First-principles data

According to r2SCAN meta-GGA, O interstitial defect in the vicinity of the orthorhombic Hf0.5Zr0.5O2(100)/a-SiO2 interface (0.8 Å into the amorphous SiO2 from interface 2, bonded to 1 O + 1 Si at charge +2, bonded to 1 Hf + 2 Si at charge -2) (remark: one site in one model; the same calculation in HSE06 missed its lab check) has a CTL (+1/0) relative to the o-Hf0.5Zr0.5O2 VBM of 0.70 eV.

At the DFT (PBEsol) level, random substitution of aluminum by phosphorus in NiAl (nickel monoaluminide) (No. 221) (11.8 per 100 lattice sites, or 24% of the Al sites) (remark: many defects may have changed form on relaxing; not fully relaxed) shows an electronic density of states at the Fermi energy, N(EF) of 0.33 states/(eV atom).

At the r2SCAN meta-GGA level, the Ge-Mg pair (Ge_In–Mg_In) in bixbyite indium oxide (No. 206) (charge 0, on the In site with 6 O at 2.18 Å and the In site with 6 O at 2.13 to 2.23 Å) (remark: such values missed their lab check) shows an initial-state O 1s core-level binding-energy shift relative to the perfect crystal, averaged over 2 atoms 3.4 Å from the defect center of 0.23 eV and an O 1s initial-state CLS (binding-energy scale, perfect-crystal reference) of one atom at a distance of 3.6 Å from the defect centre of -0.55 eV.

According to ωB97M-V/C-PCM//B3LYP-D4, HF2⁻-mediated Si–O bond scission in the SiO2 model cluster Si(OSiH3)(OH)2-OSiH3 in water (1 further explicit water, etchant at 1 mol/L, associative path) (remark: this method missed its lab check; with so few waters the barrier may be far off) has a maximum Gibbs energy rise from the reactants or any minimum to a later transition state at 25 °C of 40.5 kJ mol⁻¹ and a decadic logarithm of the Eyring–Polanyi rate per bond in s⁻¹ at 25 °C with etchant at 1 mol dm⁻³ of 5.7.

At the TASK on r2SCAN geometries level, InAlP2 (P-4m2) with Mg on 12.5% of the Al sites (1.4×10²¹ cm⁻³) (ordered alloy, periodic array of neutral dopants, at the undoped r2SCAN lattice, no spin-orbit coupling) (remark: not checked against measurements) shows a doping-induced valence band edge shift (aligned at the host cores) of 0.068 eV, an unfolded weight at the valence band edge Ev of 97 %, a magnesium character of the valence band edge of 0.4 %, a ΔEC on doping (host-core aligned) of 0.082 eV, a fraction of spectral weight preserved at the conduction band edge of 97 % and a fraction of the conduction band edge state on magnesium of 0.5 %.

At the r2SCAN meta-GGA level, Ti substituting for Si at the Σ5 (210)[001] symmetric tilt grain boundary in fluorite NiSi2 (substituting on the most compressed Si site, one solute atom per 1.30 nm²) (remark: not checked against measurements) shows an energy change on moving the solute from a substitutional site in bulk NiSi2 to the segregation site of -0.06 eV.

According to rev-vdW-DF2, Pd in place of one Si atom in the top plane of the Si-terminated tetragonal WSi2(112) surface (remark: metastable, as the impurity lies lower away from the site) has a vertical position of Pd above the clean surface's outermost atoms of 0.26 Å, a Pd displacement from the ideal lattice site of 0.28 Å, a nearest-neighbor Pd–Si distance of 2.52 Å, a nearest-neighbor Pd–W distance of 2.73 Å, a net Bader charge of Pd of -0.39 e and a maximum host-atom displacement of 0.15 Å.

At the optB86b-vdW on r2SCAN geometries level, vacancy-mediated migration of Pd in intermetallic Ni2Al3 (No. 164) (on Ni's site, paired with a vacancy of Ni) (remark: the same calculation in r2SCAN missed its lab check; the whole cell distorts, so it may depend on the cell's size) shows an activation energy of diffusion at a fixed vacancy concentration of 2.37 eV.

According to r2SCAN meta-GGA, Si diffusion along the Σ19 (331)[1-10] symmetric tilt grain boundary in fcc Al (remark: this method missed its lab check) has an activation energy for diffusion along [1-10] (including any defect formation energy) of 0.43 eV, an activation energy for diffusion along [11-6] (including any defect formation energy) of 1.24 eV, an activation energy in the easiest direction minus the bulk value of -0.92 eV and a difference between grain-boundary and bulk activation energies plus segregation energy (lowest-barrier direction) of -1.26 eV.

At the r2SCAN+rVV10 level, the etch step (*NH)SiF2(CH3) + HCl(g) → *NH2 + SiClF2(CH3)(g) (HCl breaking the last Si-N back bond) on single-silanol-terminated (101) surface of α-cristobalite SiO2 with a hydroxyl density of 4.9 nm⁻² (1.63 nm² cell) shows a zero-point energy correction to the adsorption energy prior to reaction of 0.06 eV and a zero-point vibrational energy (ZPVE) correction to the reaction energy, with reactants and products at infinite separation of 0.10 eV.

According to RPBE//rev-vdW-DF2, CH3 adsorbed on Mo(110) precovered with 1.1 PhMe per nm² (1.75 nm² cell) (remark: the same calculation in rev-vdW-DF2 missed its lab check on clean surfaces; the clean surface's cell may differ in width) has a ΔE_ads relative to the clean surface (positive = weaker adsorption) of 0.05 eV.

According to r2SCAN ΔSCF, an O atom (neighbours Zn at 1.96 Å (which has 4 O), In at 2.09 Å (5 O), In at 2.11 Å (7 O); 2.72 Å from the defect) at interstitial H (charge -1; as H on metal; nearest metals In at 1.8 Å, In at 1.9 Å, Zn at 2.7 Å, Zn at 3.0 Å and In at 3.2 Å) in a-In–Ga–Zn–O with cation ratio In:Ga:Zn = 2:1:1 (remark: not checked against measurements; a learned potential made the glass; usually not the lowest form at this charge; without the cell's charged background, about 0.2 eV higher per unit of positive charge) has an O 1s core-level shift (CLS) from the mean O binding energy in the pristine film of -0.96 eV.

According to binary-encounter-Bethe (BEB) theory on Hartree-Fock orbitals with an ωB97M-V threshold, gaseous IrHF (name: fluorohydridoiridium) (remark: not checked against measurements; a ground state's spin is unsure) has a Maxwellian-averaged ionization rate coefficient at an electron temperature of 2 eV of 1.8e-16 m³/s, a Maxwellian-averaged ionization rate coefficient at an electron temperature of 3 eV of 1.5e-15 m³/s and a Maxwellian-averaged ionization rate coefficient at an electron temperature of 5 eV of 9.7e-15 m³/s.

At the r2SCAN+rVV10 level, the reaction Si-CH3 + CH3OH → Si-OCH3 + CH4 of one molecule with one Si-CH3 bond in organosilicate glass (SiCOH) with one methyl group to three Si (modelled as Si30C10O55H30) (at one 1.83 Å bond picked as typical, with the attacked Si bonded to O at 1.61, O at 1.63, O at 1.65 and C at 1.83 Å, and the leaving C to 3 H and 1 Si at angles of 110°, 111° and 112° to the bond, at the transition state) (remark: the glass is a bond-switching model) shows an imaginary normal-mode frequency with the remainder of the glass matrix immobilized of 991 cm^-1, a r(Si_attacked–C_leaving) of 2.13 Å, a Si(attacked)–O(molecule) distance of 1.86 Å, a distance between the attacking molecule's oxygen and the transferring hydrogen of 1.29 Å and an interatomic distance between the departing C and the migrating H of 1.31 Å.

At the rev-vdW-DF2 level, the reaction W(C6H6)2(g) + 6 H2(g) → W(s) + 6 C2H4(g) (remark: this method missed its lab check, putting depositions too far uphill) shows an E_elec(products) − E_elec(reactants) of -1.09 eV, a reaction free energy ΔG(T = 200 °C, pi = 1 bar for each gas) of -0.78 eV, a reaction free energy ΔG(T = 300 °C, pi = 1 bar for each gas) of -0.88 eV and a reaction free energy ΔG(T = 400 °C, pi = 1 bar for each gas) of -0.97 eV.

At the r2SCAN meta-GGA level, an O atom (bonded to 1 In, 1 Ga and 2 Zn; 2.95 Å from the defect) at an O vacancy holding two H (charge +2; as one H on metal and a hydroxyl; the missing O was bonded to 1 Ga and 3 Zn; nearest metals Ga at 1.6 Å, Zn at 2.1 Å, Zn at 2.1 Å, Zn at 2.6 Å and In at 3.4 Å) in a-In–Ga–Zn–O with cation ratio In:Ga:Zn = 1:3:6 (remark: such values missed their lab check; a learned potential made the glass) shows a C_Q(¹⁷O) of 3.10 MHz and an asymmetry ηQ of the quadrupole coupling tensor of 0.69.

According to r2SCAN+rVV10, a gain peak (mostly the antisymmetric deformation of BH3 bonded to Si) in the infrared difference spectrum (after less before, reacting groups only, field normal to the surface, 20 cm-1 line width) of the step B2H6(g) → BH3* + BH3(g) (at two neighbouring top atoms (bare Si and bare Si)) on H/Si(111) (H-capped everywhere but the reacting site) (1.2 nm² cell) (remark: the product may have lower forms) has a ν̃_harm of 1053 cm^-1.

At the r2SCAN on HSE06 geometries level, the F-P pair (F_O–P_Si) in zircon-type hafnium silicate (charge -1, spin 1/2, about C1 symmetry, nucleus: O with 1 Si at 1.66 Å and 2 Hf at 2.07 to 2.28 Å, 2.87 Å from the atom with the most spin) (remark: this charge is never the stable one; in a test radical the isotropic part was over 25% off the all-electron value) shows an isotropic part of the ¹⁷O hyperfine tensor of -13.6 MHz and an anisotropic part b of the ¹⁷O hyperfine interaction (A∥ = a_iso + 2b) of -1.83 MHz.

According to HSE06 hybrid DFT, interstitial Ta in α-Al2O3 (R-3c) (charge -1, spin 1, about C1 symmetry, nucleus: Al with 6 O at 1.82 to 1.98 Å, 5.03 Å from the atom with the most spin) (remark: this charge is never the stable one; the ground state is unsure) has a ²⁷Al CQ of -4.18 MHz, an asymmetry of the EFG tensor of 0.55, a ∫(ρ↑ − ρ↓) dV over the atom's Voronoi cell of 0.005 electrons, a local s-channel spin population (PAW-sphere projection) of 0.002 electrons, an integrated p spin density inside the atomic PAW sphere of 0.002 electrons and a Nd↑ − Nd↓ in the atom's PAW sphere of 0.001 electrons.

At the HISS level, oxygen vacancy in amorphous In–Zn–O (In:Zn = 1:1) (mean over samples) (remark: a learned potential made the glass; not checked against measurements; some of its traps are shallow in r2SCAN, and may ionise in a larger cell) shows a (+2/0) charge transition level below the conduction band minimum, between the most stable site of each charge state of -0.08 eV.

According to RPBE on rescaled r2SCAN geometries, an unsupported nanowire of diameter 2.04 nm with its axis along [010], made of NiSi (nickel monosilicide) (No. 62) (92 atoms per repeat, as Ni46Si46) has an electronic density of states at the Fermi energy, N(EF) of 0.459 states/(eV atom).

At the DD-PBE0 on r2SCAN geometries level, silver interstitial in amorphous HfSiO4 (charge +1, Fermi level at mid-gap, mean over cells' lowest sites) (remark: not checked against measurements; a learned potential made the glass) shows an incorporation energy relative to an isolated Ag atom of -2.10 eV.

At the r2SCAN meta-GGA level, vacancy-mediated migration of Zn in intermetallic OsAl (No. 221) (on Al's site, paired with a vacancy of Al) (remark: not checked against measurements; in the lowest pair an atom of Os has filled the Al vacancy and left its own site empty) shows a binding energy of the solute–vacancy pair (positive values mean binding) of 0.27 eV.

According to RPBE//rev-vdW-DF2, the reaction Al(CH3)2Cl* → Al(CH3)2* + Cl* on Al-terminated Al3Ta(110) precovered with 8.6 C per nm² (1.4 nm² cell) (remark: the surface itself rearranges; an adsorbed state may be short-lived; it may split as it lands; the layer has a lower arrangement that the search missed; may include a further rebuilding of the surface; further bonds break past the saddle) has an intrinsic activation energy of the surface step, from the adsorbed reactant of 0.50 eV.